We ran DFT (r2SCAN) on CmS (Fm-3m) and found that its calculated band gap Eg is 0.00 eV.

We ran hybrid DFT (HSE06) on Ag2AlSnS4 (I-4) and found that its calculated band gap Eg is 0.00 eV.